Recoil-free γ-ray resonance absorption by tin-119 in SrMg<sub>2</sub>InSn in I4mm was studied in r²SCAN, where its isomer shift against CaSnO3 or SnO2 (Sn) equals 1.86 mm/s, its quadrupole splitting (Sn) equals -0.60 mm/s, its field gradient Vzz (Sn) equals 7.25 ×10²¹ V/m² and its field gradient's asymmetry (Sn) equals 0.00.
Within r2SCAN+rVV10, recoil-free γ-ray resonance absorption by tin-119 in Sr<sub>2</sub>BiSnSe<sub>5</sub> in Cmc2<sub>1</sub> is found to have an isomer shift against CaSnO3 or SnO2 (Sn) of 2.48 mm/s, a quadrupole splitting (Sn) of 1.00 mm/s, a field gradient Vzz (Sn) of -10.6 ×10²¹ V/m² and a field gradient's asymmetry (Sn) of 0.94.
Recoil-free γ-ray resonance absorption by tin-119 in Zr<sub>5</sub>Pb<sub>3</sub>Sn in P6<sub>3</sub>/mcm was studied in r²SCAN, where its isomer shift against CaSnO3 or SnO2 (Sn) equals 1.89 mm/s, its quadrupole splitting (Sn) equals -1.47 mm/s, its field gradient Vzz (Sn) equals 17.8 ×10²¹ V/m² and its field gradient's asymmetry (Sn) equals 0.00.
Recoil-free γ-ray resonance absorption by tin-119 in ZnSnBiSb in R3m was studied in r2SCAN+rVV10, where its isomer shift against CaSnO3 or SnO2 (Sn) equals 2.19 mm/s, its quadrupole splitting (Sn) equals 0.71 mm/s, its field gradient Vzz (Sn) equals -8.62 ×10²¹ V/m² and its field gradient's asymmetry (Sn) equals 0.00.
Within r²SCAN, recoil-free γ-ray resonance absorption by tin-119 in CuGaSn in R-3m is found to have an isomer shift against CaSnO3 or SnO2 (Sn) of 2.18 mm/s, a quadrupole splitting (Sn) of -0.54 mm/s, a field gradient Vzz (Sn) of 6.46 ×10²¹ V/m² and a field gradient's asymmetry (Sn) of 0.00.
Recoil-free γ-ray resonance absorption by tin-119 in TlSnF<sub>7</sub> in P2<sub>1</sub>/c was studied in r²SCAN, where its isomer shift against CaSnO3 or SnO2 (Sn) equals -0.35 mm/s, its quadrupole splitting (Sn) equals 0.12 mm/s, its field gradient Vzz (Sn) equals -1.48 ×10²¹ V/m² and its field gradient's asymmetry (Sn) equals 0.11.
Recoil-free γ-ray resonance absorption by tin-119 in ScPdAuSn in F-43m was studied in r²SCAN, where its isomer shift against CaSnO3 or SnO2 (Sn) equals 1.55 mm/s and its quadrupole splitting (Sn) equals 0.00 mm/s.
The 119Sn Mössbauer spectrum of Nb5SnB2 in I4/mcm was studied in r²SCAN, where its isomer shift against CaSnO3 or SnO2 (Sn) equals 1.60 mm/s, its quadrupole splitting (Sn) equals -0.38 mm/s, its field gradient Vzz (Sn) equals 4.62 ×10²¹ V/m² and its field gradient's asymmetry (Sn) equals 0.00.
Within r²SCAN, recoil-free γ-ray resonance absorption by tin-119 in La<sub>2</sub>Au<sub>2</sub>SnGe in P3m1 is found to have an isomer shift against CaSnO3 or SnO2 (Sn) of 1.75 mm/s, a quadrupole splitting (Sn) of 0.12 mm/s, a field gradient Vzz (Sn) of -1.47 ×10²¹ V/m² and a field gradient's asymmetry (Sn) of 0.00.
Recoil-free γ-ray resonance absorption by tin-119 in Sc<sub>3</sub>Rh<sub>2</sub>Sn in P4/mmm was studied in r²SCAN, where its isomer shift against CaSnO3 or SnO2 (Sn) equals 1.97 mm/s, its quadrupole splitting (Sn) equals 1.42 mm/s, its field gradient Vzz (Sn) equals -17.1 ×10²¹ V/m² and its field gradient's asymmetry (Sn) equals 0.00.
Within r²SCAN, recoil-free γ-ray resonance absorption by tin-119 in Ba<sub>2</sub>Zn<sub>3</sub>Sn in Fmmm is found to have an isomer shift against CaSnO3 or SnO2 (Sn) of 1.91 mm/s, a quadrupole splitting (Sn) of 0.55 mm/s, a field gradient Vzz (Sn) of -6.65 ×10²¹ V/m² and a field gradient's asymmetry (Sn) of 0.17.
The 119Sn Mössbauer spectrum of Ca4SnSe5 in C2/m was studied in r2SCAN+rVV10, where its isomer shift against CaSnO3 or SnO2 (Sn) equals 4.03 mm/s, its quadrupole splitting (Sn) equals -0.04 mm/s, its field gradient Vzz (Sn) equals 0.50 ×10²¹ V/m² and its field gradient's asymmetry (Sn) equals 0.49.
Recoil-free γ-ray resonance absorption by tin-119 in LaCu<sub>2</sub>SnSb in P4/nmm was studied in r²SCAN, where its isomer shift against CaSnO3 or SnO2 (Sn) equals 1.92 mm/s, its quadrupole splitting (Sn) equals 1.57 mm/s, its field gradient Vzz (Sn) equals -18.9 ×10²¹ V/m² and its field gradient's asymmetry (Sn) equals 0.00.
Within r2SCAN+rVV10, recoil-free γ-ray resonance absorption by tin-119 in Pb<sub>2</sub>HgSnBr<sub>8</sub> in P2/m is found to have an isomer shift against CaSnO3 or SnO2 (Sn) of 4.22 mm/s, a quadrupole splitting (Sn) of -0.22 mm/s, a field gradient Vzz (Sn) of 2.52 ×10²¹ V/m² and a field gradient's asymmetry (Sn) of 0.69.
Within r²SCAN, recoil-free γ-ray resonance absorption by tin-119 in CaCdSnO<sub>4</sub> in Imma is found to have an isomer shift against CaSnO3 or SnO2 (Sn) of 0.25 mm/s, a quadrupole splitting (Sn) of 0.95 mm/s, a field gradient Vzz (Sn) of -10.5 ×10²¹ V/m² and a field gradient's asymmetry (Sn) of 0.80.
Recoil-free γ-ray resonance absorption by tin-119 in Ba<sub>6</sub>Au<sub>3</sub>Sn in P2<sub>1</sub>/m was studied in r²SCAN, where its isomer shift against CaSnO3 or SnO2 (Sn) equals 2.01 mm/s, its quadrupole splitting (Sn) equals -0.74 mm/s, its field gradient Vzz (Sn) equals 7.88 ×10²¹ V/m² and its field gradient's asymmetry (Sn) equals 0.93.
The 119Sn Mössbauer spectrum of La5Mg2Sn in I4/mmm was studied in r²SCAN, where its isomer shift against CaSnO3 or SnO2 (Sn) equals 1.89 mm/s, its quadrupole splitting (Sn) equals 0.36 mm/s, its field gradient Vzz (Sn) equals -4.37 ×10²¹ V/m² and its field gradient's asymmetry (Sn) equals 0.00.
Recoil-free γ-ray resonance absorption by tin-119 in Mg<sub>6</sub>Pd<sub>5</sub>Sn in Immm was studied in r²SCAN, where its isomer shift against CaSnO3 or SnO2 (Sn) equals 2.04 mm/s, its quadrupole splitting (Sn) equals 0.33 mm/s, its field gradient Vzz (Sn) equals -3.91 ×10²¹ V/m² and its field gradient's asymmetry (Sn) equals 0.22.
Within r²SCAN, recoil-free γ-ray resonance absorption by tin-119 in InAl<sub>2</sub>SnS<sub>6</sub> in C2/c is found to have an isomer shift against CaSnO3 or SnO2 (Sn) of 2.64 mm/s, a quadrupole splitting (Sn) of 0.24 mm/s, a field gradient Vzz (Sn) of -2.87 ×10²¹ V/m² and a field gradient's asymmetry (Sn) of 0.42.
The 119Sn Mössbauer spectrum of TiSn(PO4)2 in P21/m was studied in r2SCAN+rVV10, where its isomer shift against CaSnO3 or SnO2 (Sn) equals 3.54 mm/s, its quadrupole splitting (Sn) equals 1.86 mm/s, its field gradient Vzz (Sn) equals -22.3 ×10²¹ V/m² and its field gradient's asymmetry (Sn) equals 0.21.
The 119Sn Mössbauer spectrum of SnGe2F6 in C2/c was studied in r2SCAN+rVV10, where its isomer shift against CaSnO3 or SnO2 (Sn) equals 4.08 mm/s, its quadrupole splitting (Sn) equals 1.23 mm/s, its field gradient Vzz (Sn) equals -13.5 ×10²¹ V/m² and its field gradient's asymmetry (Sn) equals 0.78.
Recoil-free γ-ray resonance absorption by tin-119 in Fe<sub>5</sub>Sn in C2/m was studied in r²SCAN, where its isomer shift against CaSnO3 or SnO2 (Sn) equals 1.35 mm/s, its quadrupole splitting (Sn) equals 0.19 mm/s, its field gradient Vzz (Sn) equals -2.23 ×10²¹ V/m² and its field gradient's asymmetry (Sn) equals 0.29.
Recoil-free γ-ray resonance absorption by tin-119 in Ag<sub>5</sub>In<sub>2</sub>Sn in I4/mmm was studied in r²SCAN, where its isomer shift against CaSnO3 or SnO2 (Sn) equals 2.34 mm/s, its quadrupole splitting (Sn) equals 0.65 mm/s, its field gradient Vzz (Sn) equals -7.85 ×10²¹ V/m² and its field gradient's asymmetry (Sn) equals 0.00.
The 119Sn Mössbauer spectrum of Pd5InSn in P4/mmm was studied in r²SCAN, where its isomer shift against CaSnO3 or SnO2 (Sn) equals 1.65 mm/s, its quadrupole splitting (Sn) equals 0.57 mm/s, its field gradient Vzz (Sn) equals -6.84 ×10²¹ V/m² and its field gradient's asymmetry (Sn) equals 0.00.